Formula, Case, Method, Result
"(Gd, Ta) co-doped monoclinic ZrO₂ (P21/c) with 6.25% Gd and 6.25% Ta on the cation sites", "unstressed, disorder represented by a single Zr₂₈Gd₂Ta₂O₆₄ quasirandom cell", r2SCAN+rVV10, mean Bader charge on Gd atoms 2.20 e; mean Bader charge on Zr atoms 2.68 e; mean Bader charge on Ta atoms 3.03 e; mean Bader charge on O atoms -1.34 e
"Gd-doped, O-deficient tetragonal Hf₀.₅Zr₀.₅O₂ (P42/nmc) with Gd on 6.25% of cation sites and compensating vacancies on 1.56% of O sites", "unstressed, disorder represented by a single Hf₁₅Zr₁₅Gd₂O₆₃ quasirandom cell", r2SCAN+rVV10, mean Bader charge on Gd atoms 2.22 e; mean Bader charge on Hf atoms 2.73 e; mean Bader charge on Zr atoms 2.70 e; mean Bader charge on O atoms -1.36 e
P21/c-phase Hf₀.₅Zr₀.₅O₂ with 3.12% of the cation sites taken by Gd and 1.56% of the anion sites taken by F, "unstressed, disorder represented by a single Zr₁₆Hf₁₅GdO₆₃F quasirandom cell", r2SCAN+rVV10, mean Bader charge on Gd atoms 2.21 e; mean Bader charge on Hf atoms 2.72 e; mean Bader charge on Zr atoms 2.68 e; mean Bader charge on O atoms -1.35 e; mean Bader charge on F atoms -0.81 e
P21/c-phase ZrO₂ with 3.12% of the cation sites taken by Gd and 1.56% of the anion sites taken by F, "unstressed, disorder represented by a single Zr₃₁GdO₆₃F quasirandom cell", r2SCAN+rVV10, mean Bader charge on Gd atoms 2.21 e; mean Bader charge on Zr atoms 2.68 e; mean Bader charge on O atoms -1.34 e; mean Bader charge on F atoms -0.81 e
"polar orthorhombic Hf₀.₅Zr₀.₅O₂ whose cation sites are 6.25% Gd and 3.12% Ti, with 1.56% of the O sites vacant to compensate", "unstressed, disorder represented by a single Zr₁₅Hf₁₄Gd₂TiO₆₃ quasirandom cell", r2SCAN+rVV10, mean Bader charge on Gd atoms 2.21 e; mean Bader charge on Hf atoms 2.73 e; mean Bader charge on Zr atoms 2.69 e; mean Bader charge on Ti atoms 2.32 e; mean Bader charge on O atoms -1.35 e
"(Gd, Ta) co-doped monoclinic ZrO₂ (P21/c) with 12.5% Gd and 12.5% Ta on the cation sites", "unstressed, disorder represented by a single Zr₂₄Gd₄Ta₄O₆₄ quasirandom cell", r2SCAN+rVV10, mean Bader charge on Gd atoms 2.19 e; mean Bader charge on Zr atoms 2.68 e; mean Bader charge on Ta atoms 3.03 e; mean Bader charge on O atoms -1.33 e
Gd-substituted m-phase Hf₀.₅Zr₀.₅O₂ (P21/c) with a Gd cation fraction of 6.25% and a compensating O-vacancy fraction of 1.56%, "0% biaxial strain relative to the polar phase's (001) plane, lowest-energy orientation for this phase, one Hf₁₅Zr₁₅Gd₂O₆₃ SQS cell", r2SCAN+rVV10, mean Bader charge on Gd atoms 2.20 e; mean Bader charge on Hf atoms 2.72 e; mean Bader charge on Zr atoms 2.68 e; mean Bader charge on O atoms -1.35 e
Gd-substituted m-phase ZrO₂ (P21/c) with a Gd cation fraction of 12.5% and a compensating O-vacancy fraction of 3.12%, "0% biaxial strain relative to the polar phase's (001) plane, lowest-energy orientation for this phase, one Zr₂₈Gd₄O₆₂ SQS cell", r2SCAN+rVV10, mean Bader charge on Gd atoms 2.20 e; mean Bader charge on Zr atoms 2.67 e; mean Bader charge on O atoms -1.35 e
P21/c-phase ZrO₂ with 12.5% of the cation sites taken by Gd and 6.25% of the anion sites taken by F, "unstressed, disorder represented by a single Zr₂₈Gd₄O₆₀F₄ quasirandom cell", r2SCAN+rVV10, mean Bader charge on Gd atoms 2.22 e; mean Bader charge on Zr atoms 2.68 e; mean Bader charge on O atoms -1.35 e; mean Bader charge on F atoms -0.81 e
"monoclinic Hf₀.₅Zr₀.₅O₂ of space group P21/c doped with Gd (6.25% of cation sites) and Sc (6.25% of cation sites), compensated by vacancies on 3.12% of O sites", "unstressed, disorder represented by a single Hf₁₄Zr₁₄Gd₂Sc₂O₆₂ quasirandom cell", r2SCAN+rVV10, mean Bader charge on Gd atoms 2.19 e; mean Bader charge on Hf atoms 2.71 e; mean Bader charge on Zr atoms 2.67 e; mean Bader charge on Sc atoms 2.12 e; mean Bader charge on O atoms -1.36 e
"tetragonal (P42/nmc) ZrO2 with Gd on 6.25% of the cation sites, Ga on 6.25% of the cation sites and compensating vacancies on 3.12% of the O sites", "stress-free, one quasi-random Zr28Gd2Ga2O62 cell", r2SCAN+rVV10, mean Bader charge on Gd atoms 2.23 e; mean Bader charge on Zr atoms 2.69 e; mean Bader charge on Ga atoms 1.99 e; mean Bader charge on O atoms -1.35 e